Relaxed structures from a DFT study of Al on Hf's site in a stack of monoclinic HfO2(001) between TiN(111) electrodes

They can include metastable forms and reference structures, such as a clean host or a free molecule. Learned potentials proposed many of the starting structures, and made any amorphous part.

A periodic cell (AlHf71N60O144Ti80, net moment 0.4 μB), relaxed in r2SCAN:
356
Lattice="15.3412 0 0 0 10.3626 0 -0.6477 1.15 25.4566" pbc="T T T"
Ti 14.105 2.767 -0.002
Ti 6.42 5.368 0.001
Ti 4.851 7.962 0.018
Ti 9.404 0.082 0.137
Ti 0.281 0.211 0.09
Ti 6.439 0.161 0.08
Ti 1.737 2.713 0.114
Ti 4.868 2.699 0.06
Ti 7.946 2.779 0.09
Ti 9.408 5.327 0.112
Ti 0.24 5.399 0.112
Ti 1.737 7.932 0.132
Ti 7.889 7.944 0.063
N 1.847 0.996 1.146
N 11.025 1.012 1.134
N 14.071 1.045 1.139
N 3.335 3.593 1.139
N 6.39 3.625 1.138
N 12.543 3.642 1.125
N 1.83 6.177 1.124
N 4.846 6.188 1.126
N 11.017 6.194 1.104
N 14.032 6.233 1.141
N 12.524 8.82 1.108
N 4.848 1.002 1.155
N 7.929 1.028 1.225
N 0.254 3.613 1.163
N 9.483 3.591 1.171
N 7.922 6.201 1.175
N 9.466 8.741 1.184
N 0.224 8.8 1.153
N 3.321 8.769 1.166
N 6.4 8.769 1.175
Ti 3.33 1.837 2.339
Ti 12.551 1.875 2.291
Ti 1.821 4.481 2.339
Ti 4.857 4.458 2.302
Ti 11.025 4.475 2.316
Ti 14.047 4.474 2.315
Ti 3.327 7.023 2.317
Ti 12.532 7.047 2.275
Ti 9.464 7.075 2.349
Ti 4.861 9.643 2.34
Ti 1.811 9.652 2.346
Ti 11.016 9.655 2.343
Ti 14.048 9.654 2.307
Ti 0.269 1.877 2.39
Ti 6.415 1.89 2.378
Ti 9.449 1.902 2.375
Ti 7.912 4.474 2.368
Ti 6.406 7.037 2.362
Ti 0.245 7.072 2.374
Ti 7.934 9.635 2.393
N 12.529 0.168 3.567
N 1.795 2.724 3.602
N 4.857 2.734 3.585
N 7.938 2.751 3.617
N 11.013 2.755 3.585
N 14.057 2.751 3.571
N 0.258 5.324 3.586
N 3.326 5.324 3.583
N 6.391 5.327 3.589
N 9.477 5.33 3.602
N 12.53 5.351 3.563
N 1.793 7.904 3.6
N 4.861 7.908 3.584
N 7.937 7.912 3.613
N 11.007 7.929 3.586
N 14.048 7.935 3.567
N 0.255 10.501 3.59
N 3.323 10.501 3.594
N 6.394 10.509 3.599
N 9.483 10.513 3.61
Ti 4.855 0.987 4.828
Ti 7.928 1.026 4.832
Ti 14.068 1.027 4.814
Ti 0.264 3.619 4.811
Ti 3.316 3.581 4.812
Ti 6.402 3.598 4.827
Ti 12.53 3.605 4.828
Ti 1.777 6.17 4.846
Ti 4.847 6.165 4.813
Ti 7.933 6.212 4.833
Ti 11.002 6.222 4.849
Ti 14.074 6.211 4.81
Ti 0.264 8.799 4.81
Ti 3.314 8.76 4.825
Ti 6.4 8.778 4.835
Ti 12.534 8.784 4.826
Ti 1.781 0.986 4.856
Ti 11.006 1.043 4.854
Ti 9.463 3.61 4.865
Ti 9.463 8.789 4.872
N 0.261 1.841 6.029
N 3.33 1.845 6.031
N 6.397 1.853 6.018
N 9.487 1.882 6.024
N 12.499 1.925 6.046
N 1.804 4.426 6.031
N 4.847 4.483 6.001
N 11.01 4.485 6.037
N 14.077 4.466 6.005
N 0.261 7.023 6.029
N 3.331 7.028 6.029
N 6.392 7.032 6.016
N 9.489 7.062 6.026
N 12.501 7.104 6.043
N 1.803 9.605 6.037
N 14.078 9.645 6.007
N 4.843 9.662 6.004
N 11.01 9.665 6.037
N 7.917 4.459 6.051
N 7.918 9.638 6.054
Ti 1.787 2.704 7.145
Ti 14.085 2.705 7.099
Ti 4.9 2.768 7.07
Ti 6.406 5.285 7.131
Ti 9.453 5.367 7.131
Ti 12.613 5.359 7.078
Ti 1.784 7.881 7.147
Ti 4.903 7.947 7.073
Ti 14.084 7.885 7.103
Ti 6.403 10.466 7.129
Ti 12.614 10.54 7.081
Ti 9.453 10.55 7.132
Ti 7.927 2.682 7.196
Ti 0.254 5.238 7.158
Ti 3.346 5.292 7.182
Ti 7.928 7.858 7.196
Ti 0.252 10.419 7.162
Ti 3.346 10.472 7.188
Ti 11.006 2.83 7.272
Ti 11.005 8.011 7.272
O 13.967 1.062 8.436
O 3.352 3.422 8.386
O 13.962 6.243 8.441
O 3.353 8.603 8.396
O 6.279 3.534 8.46
O 6.285 8.716 8.458
O 7.932 0.878 8.551
O 0.433 3.509 8.562
O 7.927 6.061 8.551
O 0.434 8.693 8.566
O 11.211 2.867 9.292
O 11.21 8.045 9.292
Hf 4.246 1.762 9.652
Hf 9.531 1.862 9.695
Hf 4.238 6.943 9.656
Hf 9.528 7.043 9.694
Hf 2.168 4.502 9.817
Hf 2.172 9.677 9.833
Hf 15.009 2.055 9.891
Hf 12.247 4.46 9.896
Hf 15.012 7.237 9.892
Hf 12.244 9.638 9.899
Hf 7.288 4.511 9.959
Hf 7.291 9.692 9.959
O 5.612 0.488 10.323
O 5.608 5.675 10.325
O 10.661 5.554 10.425
O 10.658 10.731 10.427
O 0.579 5.569 10.471
O 0.581 10.749 10.469
O 13.788 3.399 10.845
O 13.787 8.577 10.85
O 8.749 3.329 10.941
O 8.749 8.508 10.946
O 3.542 3.304 10.955
O 3.549 8.48 10.983
O 3.177 0.698 11.191
O 8.303 0.754 11.24
O 13.513 0.828 11.21
O 3.167 5.882 11.189
O 8.3 5.939 11.243
O 13.515 6.009 11.22
O 0.994 3.189 11.392
O 1.002 8.369 11.404
O 6.313 3.539 11.591
O 6.316 8.721 11.598
O 11.488 3.64 11.854
O 11.486 8.819 11.86
Hf 4.732 4.773 12.15
Hf 9.852 4.802 12.236
Hf 14.931 4.769 12.159
Hf 14.925 9.943 12.158
Hf 4.744 9.959 12.166
Hf 9.846 9.981 12.24
Hf 2.434 2.19 12.55
Hf 7.575 2.224 12.587
Hf 12.687 2.214 12.586
Hf 2.451 7.372 12.578
Hf 7.574 7.407 12.591
Hf 12.691 7.395 12.593
O 0.895 0.869 13.01
O 5.964 1.003 12.955
O 11.05 1.065 12.971
O 0.9 6.062 13.023
O 5.971 6.174 12.961
O 11.058 6.241 12.979
O 4.008 3.288 13.471
O 14.279 3.268 13.507
O 14.286 8.444 13.52
O 4.03 8.496 13.528
O 9.166 3.306 13.57
O 9.146 8.486 13.582
O 3.591 0.675 13.807
O 8.691 0.671 13.832
O 3.605 5.847 13.791
O 13.837 5.801 13.839
O 8.702 5.859 13.831
O 13.826 10.977 13.824
O 1.619 3.006 14.281
O 6.783 3.009 14.336
O 1.638 8.195 14.314
O 6.743 8.205 14.344
O 11.976 2.874 14.504
O 11.966 8.059 14.501
Hf 0.021 1.737 14.779
Hf 5.12 1.822 14.805
Hf 10.259 1.767 14.819
Hf 0.037 6.902 14.809
Hf 5.137 6.96 14.793
Hf 10.259 6.95 14.826
Hf 2.932 4.324 15.201
Hf 8.013 4.384 15.221
Hf 13.159 4.352 15.248
Hf 13.156 9.524 15.245
Hf 2.894 9.585 15.196
Hf 7.993 9.562 15.235
O 11.463 5.466 15.549
O 11.45 10.633 15.537
O 1.308 5.536 15.613
O 6.421 5.623 15.595
O 1.256 10.731 15.593
O 6.349 10.762 15.586
O 4.637 3.463 15.94
O 4.46 8.509 16.14
O 14.732 3.226 16.165
O 9.596 3.264 16.185
O 9.576 8.443 16.191
O 14.719 8.401 16.178
O 9.137 5.915 16.442
O 4.019 5.961 16.426
O 9.119 11.093 16.423
O 14.244 11.075 16.448
O 3.985 0.925 16.496
O 14.288 5.874 16.462
O 2.257 3.525 17.037
O 7.217 3.604 17
O 2.122 8.803 17.025
O 7.192 8.803 17.027
O 12.414 3.695 17.14
O 12.412 8.865 17.141
Hf 0.575 4.73 17.422
Hf 5.518 4.735 17.384
Hf 10.691 4.798 17.42
Hf 0.491 10.001 17.441
Hf 5.495 10.041 17.397
Hf 10.682 9.954 17.405
Hf 8.448 2.209 17.819
Hf 13.599 2.195 17.845
Hf 3.34 7.391 17.828
Hf 8.42 7.388 17.836
Hf 13.619 7.364 17.858
Al 3.197 2.12 17.993
O 11.87 1.103 18.115
O 11.877 6.303 18.128
O 1.701 1.046 18.188
O 6.82 0.979 18.228
O 1.709 6.199 18.212
O 6.816 6.154 18.239
O 4.781 3.214 18.652
O -0.187 3.306 18.791
O 10.007 3.294 18.788
O -0.18 8.498 18.824
O 4.891 8.493 18.774
O 10.006 8.489 18.808
O 9.557 5.828 19.043
O 4.388 11.029 19.037
O 9.532 11.002 19.01
O 4.454 5.818 19.062
O 14.701 5.833 19.073
O 14.677 11.006 19.073
O 2.539 2.882 19.636
O 7.593 2.995 19.592
O 2.547 8.092 19.685
O 7.638 8.131 19.664
O 12.877 2.806 19.772
O 12.865 8.007 19.795
Hf 11.149 1.71 19.991
Hf 5.964 1.763 19.972
Hf 6.022 6.912 20.028
Hf 11.135 6.92 20.02
Hf 0.887 1.76 20.059
Hf 0.88 6.951 20.079
Hf 3.702 4.332 20.37
Hf 8.892 4.344 20.425
Hf 14.025 4.366 20.448
Hf 3.732 9.556 20.412
Hf 8.866 9.58 20.433
Hf 14.027 9.542 20.489
O 12.312 5.445 20.684
O 12.313 10.595 20.72
O 2.09 5.521 20.81
O 2.09 10.695 20.806
O 7.229 10.76 20.947
O 7.293 5.586 20.964
O 5.284 3.237 21.333
O 10.539 3.284 21.326
O 0.201 3.214 21.433
O 5.319 8.417 21.378
O 10.454 8.453 21.408
O 0.19 8.383 21.503
O 4.863 11.06 21.639
O 9.941 11.06 21.555
O -0.267 5.847 21.724
O 4.909 5.833 21.708
O 9.948 5.873 21.661
O -0.274 11.028 21.709
O 8.086 3.451 22.162
O 2.935 3.647 22.226
O 7.999 8.713 22.294
O 2.997 8.87 22.289
O 13.265 3.836 22.389
O 13.27 9.052 22.527
Hf 6.42 4.588 22.596
Hf 6.323 9.859 22.629
Hf 1.286 4.742 22.706
Hf 11.52 4.769 22.673
Hf 1.318 9.932 22.738
Hf 11.449 9.927 22.696
Hf 14.05 2.036 22.86
Hf 4.022 2.136 22.934
Hf 9.654 2.292 22.931
Hf 14.082 7.248 22.92
Hf 4.113 7.313 22.924
Hf 9.395 7.448 22.927
O 12.121 1.46 23.117
O 12.178 6.6 23.184
O 2.252 1.253 23.34
O 2.478 6.27 23.32
O 5.642 3.121 24.059
O 5.711 8.306 24.094
O -0.129 3.054 24.209
O 7.327 5.611 24.157
O 7.239 10.781 24.236
O 10.116 10.929 24.237
O 4.505 10.805 24.255
O 8.712 2.957 24.544
Ti 11.926 1.299 25.253
Ti 2.647 6.411 25.334
Ti 11.918 6.491 25.277
Ti 2.677 1.192 25.357
Ti 10.375 3.892 25.423
Ti 10.334 9.104 25.415
Ti 13.429 9.126 25.407

A periodic cell (AlHf71N60O144Ti80, net moment 0.8 μB), relaxed in HSE06:
356
Lattice="15.3412 0 0 0 10.3626 0 -0.6477 1.15 25.4566" pbc="T T T"
Ti 6.418 5.374 0.048
Ti 4.817 7.98 0.047
Ti 14.066 7.975 0.015
Ti 0.262 0.217 0.139
Ti 6.427 0.162 0.122
Ti 1.71 2.713 0.14
Ti 4.848 2.699 0.107
Ti 7.941 2.765 0.12
Ti 14.084 2.769 0.056
Ti 9.392 5.332 0.143
Ti 0.22 5.406 0.128
Ti 7.854 7.956 0.105
Ti 9.397 0.098 0.173
Ti 1.726 7.935 0.17
N 11.015 1.018 1.149
N 11.005 6.192 1.12
N 12.514 8.825 1.143
N 1.837 1.007 1.175
N 4.826 1.012 1.19
N 7.913 1.019 1.248
N 14.058 1.044 1.176
N 0.245 3.612 1.194
N 3.316 3.586 1.158
N 6.384 3.629 1.159
N 9.48 3.595 1.188
N 12.529 3.651 1.161
N 1.812 6.185 1.158
N 4.833 6.19 1.152
N 7.912 6.207 1.196
N 14.014 6.235 1.181
N 0.209 8.796 1.191
N 3.302 8.777 1.193
N 6.382 8.765 1.206
N 9.45 8.75 1.199
Ti 12.538 1.876 2.291
Ti 1.825 4.483 2.321
Ti 4.821 4.452 2.305
Ti 11.019 4.476 2.327
Ti 14.037 4.48 2.334
Ti 3.317 7.033 2.324
Ti 12.501 7.047 2.27
Ti 9.442 7.073 2.335
Ti 1.794 9.65 2.341
Ti 4.843 9.643 2.33
Ti 11.009 9.657 2.349
Ti 14.034 9.66 2.333
Ti 3.297 1.835 2.356
Ti 0.262 1.873 2.414
Ti 6.425 1.895 2.389
Ti 9.425 1.908 2.356
Ti 7.884 4.489 2.382
Ti 6.403 7.033 2.365
Ti 0.225 7.075 2.405
Ti 7.921 9.652 2.412
N 12.513 0.173 3.573
N 1.783 2.731 3.612
N 4.842 2.736 3.588
N 7.924 2.757 3.623
N 11.005 2.759 3.585
N 14.039 2.76 3.58
N 0.246 5.325 3.584
N 3.31 5.324 3.589
N 6.376 5.333 3.592
N 9.462 5.337 3.603
N 12.514 5.357 3.567
N 1.777 7.909 3.61
N 4.843 7.906 3.589
N 7.924 7.915 3.615
N 10.997 7.931 3.583
N 14.032 7.942 3.576
N 0.24 10.504 3.597
N 3.306 10.504 3.603
N 6.377 10.517 3.605
N 9.472 10.52 3.612
Ti 4.871 0.962 4.825
Ti 7.929 1.059 4.839
Ti 10.989 1.051 4.845
Ti 14.032 1.053 4.838
Ti 3.295 3.579 4.828
Ti 6.362 3.61 4.837
Ti 12.537 3.592 4.837
Ti 0.268 3.655 4.798
Ti 1.752 6.134 4.842
Ti 4.858 6.139 4.805
Ti 7.938 6.249 4.846
Ti 10.989 6.229 4.844
Ti 14.038 6.234 4.828
Ti 0.271 8.836 4.811
Ti 3.289 8.759 4.836
Ti 6.36 8.789 4.836
Ti 12.546 8.772 4.832
Ti 1.749 0.95 4.86
Ti 9.439 3.6 4.857
Ti 9.443 8.778 4.869
N 0.253 1.842 6.022
N 3.32 1.848 6.027
N 6.38 1.855 6.003
N 9.495 1.891 5.994
N 12.462 1.931 6.034
N 1.802 4.432 6.012
N 4.81 4.486 5.981
N 7.895 4.462 6.032
N 10.998 4.494 6.013
N 14.069 4.471 5.984
N 0.253 7.022 6.02
N 3.322 7.032 6.023
N 6.375 7.033 6
N 9.503 7.07 5.999
N 12.466 7.109 6.031
N 1.804 9.611 6.022
N 7.897 9.641 6.035
N 14.069 9.649 5.989
N 4.804 9.662 5.984
N 10.998 9.675 6.013
Ti 1.75 2.74 7.111
Ti 14.064 2.699 7.082
Ti 4.917 2.796 7.054
Ti 0.254 5.2 7.132
Ti 3.334 5.295 7.143
Ti 6.377 5.261 7.104
Ti 9.433 5.39 7.093
Ti 12.628 5.375 7.059
Ti 1.751 7.914 7.114
Ti 14.06 7.876 7.083
Ti 4.924 7.971 7.054
Ti 0.251 10.378 7.138
Ti 6.375 10.443 7.101
Ti 3.333 10.475 7.148
Ti 9.432 10.575 7.094
Ti 12.625 10.557 7.063
Ti 7.932 2.653 7.156
Ti 10.993 2.842 7.232
Ti 7.932 7.832 7.155
Ti 10.992 8.022 7.23
O 13.96 1.076 8.409
O 3.33 3.398 8.364
O 6.275 3.536 8.436
O 13.957 6.257 8.414
O 3.333 8.578 8.374
O 6.279 8.717 8.433
O 7.927 0.876 8.532
O 0.421 3.51 8.547
O 7.921 6.059 8.53
O 0.42 8.692 8.551
O 11.207 2.869 9.243
O 11.203 8.048 9.243
Hf 4.255 1.747 9.631
Hf 4.247 6.929 9.633
Hf 9.546 1.846 9.664
Hf 9.543 7.026 9.662
Hf 2.185 4.495 9.803
Hf 2.188 9.67 9.818
Hf 15.017 2.042 9.871
Hf 12.243 4.438 9.879
Hf 7.298 4.506 9.93
Hf 15.02 7.224 9.872
Hf 12.239 9.615 9.882
Hf 7.3 9.686 9.928
O 5.623 0.485 10.311
O 5.621 5.672 10.313
O 10.7 5.577 10.438
O 10.696 10.753 10.438
O 0.602 5.569 10.463
O 0.604 10.749 10.46
O 13.799 3.399 10.827
O 13.798 8.577 10.83
O 3.553 3.29 10.937
O 8.754 3.317 10.911
O 8.754 8.496 10.916
O 3.559 8.466 10.965
O 3.197 0.686 11.181
O 8.324 0.741 11.22
O 13.545 0.829 11.201
O 3.187 5.871 11.177
O 8.322 5.926 11.222
O 13.548 6.011 11.21
O 1.009 3.184 11.372
O 1.016 8.366 11.384
O 6.33 3.538 11.57
O 6.332 8.719 11.577
O 11.485 3.606 11.81
O 11.483 8.785 11.816
Hf 4.752 4.764 12.137
Hf 14.949 4.761 12.145
Hf 14.943 9.936 12.143
Hf 9.868 4.792 12.218
Hf 4.764 9.95 12.153
Hf 9.862 9.971 12.222
Hf 2.445 2.179 12.541
Hf 7.584 2.214 12.57
Hf 12.695 2.203 12.577
Hf 2.461 7.362 12.567
Hf 7.585 7.398 12.573
Hf 12.699 7.384 12.584
O 0.909 0.864 13.007
O 5.977 0.996 12.95
O 11.076 1.033 12.983
O 0.914 6.057 13.019
O 5.984 6.168 12.955
O 11.085 6.209 12.991
O 4.013 3.288 13.458
O 14.283 3.262 13.493
O 14.289 8.439 13.505
O 4.034 8.493 13.515
O 9.169 3.298 13.55
O 9.149 8.478 13.561
O 3.609 0.674 13.805
O 8.709 0.665 13.82
O 3.623 5.847 13.784
O 13.858 5.797 13.833
O 8.72 5.852 13.818
O 13.847 10.975 13.819
O 1.63 3.006 14.265
O 6.792 3.007 14.316
O 1.648 8.194 14.297
O 6.754 8.203 14.324
O 11.971 2.894 14.47
O 11.962 8.079 14.467
Hf 0.036 1.737 14.773
Hf 5.134 1.821 14.802
Hf 10.271 1.765 14.808
Hf 0.051 6.902 14.802
Hf 10.272 6.949 14.815
Hf 5.152 6.961 14.786
Hf 2.94 4.327 15.192
Hf 8.019 4.382 15.212
Hf 13.165 4.351 15.243
Hf 13.164 9.523 15.241
Hf 2.902 9.582 15.192
Hf 7.998 9.562 15.229
O 1.322 5.539 15.617
O 11.485 5.487 15.564
O 6.433 5.623 15.596
O 1.271 10.734 15.597
O 11.473 10.653 15.552
O 6.36 10.763 15.591
O 4.641 3.463 15.932
O 4.466 8.51 16.135
O 14.735 3.224 16.158
O 9.597 3.263 16.174
O 9.577 8.443 16.178
O 14.721 8.399 16.169
O 9.153 5.913 16.437
O 4.038 5.962 16.427
O 9.135 11.092 16.419
O 4.005 0.925 16.507
O 14.307 5.87 16.463
O 14.265 11.071 16.451
O 2.263 3.525 17.026
O 7.224 3.598 16.988
O 2.129 8.795 17.013
O 7.199 8.799 17.018
O 12.409 3.671 17.11
O 12.407 8.841 17.112
Hf 0.585 4.734 17.423
Hf 5.53 4.729 17.381
Hf 10.702 4.796 17.414
Hf 0.511 10.004 17.443
Hf 5.507 10.041 17.405
Hf 10.696 9.955 17.399
Hf 8.453 2.207 17.821
Hf 13.608 2.196 17.847
Hf 3.348 7.389 17.833
Hf 8.425 7.385 17.834
Hf 13.628 7.365 17.859
Al 3.196 2.145 17.986
O 11.896 1.08 18.137
O 1.723 1.044 18.204
O 6.834 0.978 18.238
O 6.827 6.148 18.247
O 1.724 6.192 18.227
O 11.904 6.275 18.151
O 4.784 3.211 18.656
O -0.183 3.31 18.791
O 10.007 3.296 18.787
O -0.175 8.502 18.82
O 4.895 8.485 18.779
O 10.006 8.488 18.8
O 9.575 5.828 19.045
O 9.555 11.004 19.012
O 4.47 5.814 19.073
O 14.718 5.842 19.086
O 4.427 11.013 19.07
O 14.702 11.017 19.085
O 2.54 2.901 19.627
O 7.603 2.996 19.592
O 12.867 2.844 19.743
O 2.551 8.108 19.679
O 7.648 8.13 19.66
O 12.861 8.039 19.766
Hf 11.16 1.72 19.995
Hf 5.981 1.759 19.986
Hf 6.037 6.91 20.033
Hf 11.153 6.921 20.021
Hf 0.903 1.768 20.07
Hf 0.89 6.961 20.085
Hf 3.709 4.333 20.383
Hf 8.901 4.349 20.435
Hf 3.738 9.559 20.432
Hf 8.891 9.575 20.43
Hf 14.033 4.371 20.461
Hf 14.031 9.552 20.498
O 12.346 5.486 20.733
O 2.107 5.54 20.835
O 12.344 10.644 20.756
O 2.107 10.71 20.838
O 7.297 5.579 20.979
O 7.25 10.75 20.951
O 5.283 3.231 21.347
O 10.539 3.286 21.337
O 0.205 3.223 21.442
O 5.326 8.41 21.393
O 10.474 8.459 21.402
O 0.187 8.389 21.503
O 9.956 11.061 21.566
O 4.923 5.833 21.737
O 9.964 5.877 21.665
O -0.265 11.033 21.738
O 4.893 11.05 21.691
O -0.257 5.855 21.752
O 8.089 3.448 22.166
O 2.932 3.634 22.224
O 8.036 8.693 22.285
O 2.998 8.86 22.296
O 13.257 3.807 22.369
O 13.258 9.029 22.486
Hf 6.427 4.574 22.607
Hf 6.373 9.833 22.621
Hf 1.307 4.756 22.71
Hf 11.535 4.769 22.699
Hf 11.459 9.935 22.715
Hf 1.325 9.93 22.761
Hf 14.043 2.032 22.9
Hf 9.45 7.454 22.948
Hf 4.013 2.131 22.97
Hf 9.659 2.297 22.952
Hf 4.121 7.32 22.953
Hf 14.068 7.253 22.95
O 12.116 1.455 23.165
O 12.149 6.615 23.22
O 2.246 1.247 23.369
O 2.493 6.269 23.352
O 5.617 3.132 24.085
O 5.699 8.324 24.118
O 7.272 5.588 24.203
O -0.156 3.048 24.253
O 4.456 10.841 24.342
O 7.205 10.765 24.263
O 10.097 10.947 24.264
O 8.696 2.956 24.559
Ti 11.922 1.296 25.287
Ti 11.92 6.487 25.308
Ti 2.646 1.192 25.389
Ti 10.38 3.894 25.434
Ti 2.634 6.418 25.352
Ti 10.33 9.12 25.429
